G0W0@ωB97X-D3(BJ)//ωB97X-D3(BJ) gives gaseous ZnH(NEtMe) (name: (ethylmethylamido)hydridozinc) a binding energy of occupied level 1 counted down from the HOMO, degenerate levels counted once of 7.9 eV.
G0W0@ωB97X-D3(BJ)//ωB97X-D3(BJ) predicts that gaseous NbCl3 (name: niobium trichloride) (remark: not checked against measurements) has a binding energy of occupied level 1 counted down from the HOMO, degenerate levels counted once of 8.3 eV, a binding energy of occupied level 2 counted down from the HOMO, degenerate levels counted once of 9.0 eV, a binding energy of occupied level 3 counted down from the HOMO, degenerate levels counted once of 11.9 eV, a binding energy of occupied level 4 counted down from the HOMO, degenerate levels counted once of 12.3 eV, a binding energy of occupied level 5 counted down from the HOMO, degenerate levels counted once of 12.6 eV and a binding energy of occupied level 6 counted down from the HOMO, degenerate levels counted once of 12.7 eV.
G0W0@ωB97X-D3(BJ)//ωB97X-D3(BJ) gives gaseous VO(OMe) (name: methoxooxovanadium) (remark: not checked against measurements) a binding energy of occupied level 1 counted down from the HOMO, degenerate levels counted once of 8.5 eV, a binding energy of occupied level 2 counted down from the HOMO, degenerate levels counted once of 10.5 eV, a binding energy of occupied level 3 counted down from the HOMO, degenerate levels counted once of 11.3 eV, a binding energy of occupied level 4 counted down from the HOMO, degenerate levels counted once of 11.7 eV, a binding energy of occupied level 5 counted down from the HOMO, degenerate levels counted once of 15.4 eV and a binding energy of occupied level 6 counted down from the HOMO, degenerate levels counted once of 15.5 eV.
G0W0@ωB97X-D3(BJ)//ωB97X-D3(BJ) gives gaseous ZnCl2(NHMe2) (name: dichloro(dimethylamine)zinc) a binding energy of occupied level 1 counted down from the HOMO, degenerate levels counted once of 10.6 eV.
G0W0@ωB97X-D3(BJ)//ωB97X-D3(BJ) predicts that gaseous SF5Br (name: bromopentafluorosulfur) has a binding energy of occupied level 1 counted down from the HOMO, degenerate levels counted once of 11.9 eV, a binding energy of occupied level 2 counted down from the HOMO, degenerate levels counted once of 13.9 eV, a binding energy of occupied level 3 counted down from the HOMO, degenerate levels counted once of 15.5 eV, a binding energy of occupied level 4 counted down from the HOMO, degenerate levels counted once of 16.0 eV, a binding energy of occupied level 5 counted down from the HOMO, degenerate levels counted once of 16.7 eV and a binding energy of occupied level 6 counted down from the HOMO, degenerate levels counted once of 17.2 eV.
G0W0@ωB97X-D3(BJ)//ωB97X-D3(BJ) predicts that gaseous NHMe (name: methylaminyl radical) (remark: not checked against measurements) has a binding energy of occupied level 1 counted down from the HOMO, degenerate levels counted once of 10.8 eV, a binding energy of occupied level 2 counted down from the HOMO, degenerate levels counted once of 11.5 eV, a binding energy of occupied level 3 counted down from the HOMO, degenerate levels counted once of 14.6 eV, a binding energy of occupied level 4 counted down from the HOMO, degenerate levels counted once of 15.0 eV, a binding energy of occupied level 5 counted down from the HOMO, degenerate levels counted once of 15.8 eV and a binding energy of occupied level 6 counted down from the HOMO, degenerate levels counted once of 16.3 eV.
G0W0@ωB97X-D3(BJ)//ωB97X-D3(BJ) predicts that gaseous LaEt2(NH2) (name: amidodiethyllanthanum) (remark: not checked against measurements) has a binding energy of occupied level 1 counted down from the HOMO, degenerate levels counted once of 7.6 eV, a binding energy of occupied level 2 counted down from the HOMO, degenerate levels counted once of 7.7 eV, a binding energy of occupied level 3 counted down from the HOMO, degenerate levels counted once of 8.6 eV, a binding energy of occupied level 4 counted down from the HOMO, degenerate levels counted once of 11.0 eV, a binding energy of occupied level 5 counted down from the HOMO, degenerate levels counted once of 12.1 eV and a binding energy of occupied level 6 counted down from the HOMO, degenerate levels counted once of 12.7 eV.
G0W0@ωB97X-D3(BJ)//ωB97X-D3(BJ) gives gaseous Ir(PMe3) (name: (trimethylphosphine)iridium) (remark: not checked against measurements) a binding energy of occupied level 1 counted down from the HOMO, degenerate levels counted once of 6.5 eV, a binding energy of occupied level 2 counted down from the HOMO, degenerate levels counted once of 6.9 eV, a binding energy of occupied level 3 counted down from the HOMO, degenerate levels counted once of 7.3 eV, a binding energy of occupied level 4 counted down from the HOMO, degenerate levels counted once of 7.3 eV, a binding energy of occupied level 5 counted down from the HOMO, degenerate levels counted once of 7.9 eV and a binding energy of occupied level 6 counted down from the HOMO, degenerate levels counted once of 11.2 eV.
G0W0@ωB97X-D3(BJ)//ωB97X-D3(BJ) predicts that gaseous GeF4(NCMe) (name: (acetonitrile)tetrafluorogermanium) has a binding energy of occupied level 1 counted down from the HOMO, degenerate levels counted once of 14.0 eV, a binding energy of occupied level 2 counted down from the HOMO, degenerate levels counted once of 14.3 eV, a binding energy of occupied level 3 counted down from the HOMO, degenerate levels counted once of 14.4 eV, a binding energy of occupied level 4 counted down from the HOMO, degenerate levels counted once of 15.0 eV, a binding energy of occupied level 5 counted down from the HOMO, degenerate levels counted once of 15.3 eV and a binding energy of occupied level 6 counted down from the HOMO, degenerate levels counted once of 15.6 eV.
G0W0@ωB97X-D3(BJ)//ωB97X-D3(BJ) predicts that gaseous CF2ClI (name: chlorodifluoroiodomethane) has a binding energy of occupied level 1 counted down from the HOMO, degenerate levels counted once of 10.5 eV, a binding energy of occupied level 2 counted down from the HOMO, degenerate levels counted once of 12.3 eV, a binding energy of occupied level 3 counted down from the HOMO, degenerate levels counted once of 12.8 eV, a binding energy of occupied level 4 counted down from the HOMO, degenerate levels counted once of 13.4 eV, a binding energy of occupied level 5 counted down from the HOMO, degenerate levels counted once of 15.8 eV and a binding energy of occupied level 6 counted down from the HOMO, degenerate levels counted once of 16.0 eV.
G0W0@ωB97X-D3(BJ)//ωB97X-D3(BJ) predicts that gaseous MoCp2(OH) (name: bis(cyclopentadienyl)(hydroxo)molybdenum) (remark: not checked against measurements) has a binding energy of occupied level 1 counted down from the HOMO, degenerate levels counted once of 5.7 eV, a binding energy of occupied level 2 counted down from the HOMO, degenerate levels counted once of 5.9 eV, a binding energy of occupied level 3 counted down from the HOMO, degenerate levels counted once of 6.3 eV, a binding energy of occupied level 4 counted down from the HOMO, degenerate levels counted once of 8.9 eV, a binding energy of occupied level 5 counted down from the HOMO, degenerate levels counted once of 9.1 eV and a binding energy of occupied level 6 counted down from the HOMO, degenerate levels counted once of 9.5 eV.
G0W0@ωB97X-D3(BJ)//ωB97X-D3(BJ) gives gaseous SiCl2(OEt) (name: dichloro(ethoxo)silicon) (remark: not checked against measurements) a binding energy of occupied level 1 counted down from the HOMO, degenerate levels counted once of 8.8 eV, a binding energy of occupied level 2 counted down from the HOMO, degenerate levels counted once of 11.7 eV, a binding energy of occupied level 3 counted down from the HOMO, degenerate levels counted once of 11.8 eV, a binding energy of occupied level 4 counted down from the HOMO, degenerate levels counted once of 12.1 eV, a binding energy of occupied level 5 counted down from the HOMO, degenerate levels counted once of 12.4 eV and a binding energy of occupied level 6 counted down from the HOMO, degenerate levels counted once of 12.7 eV.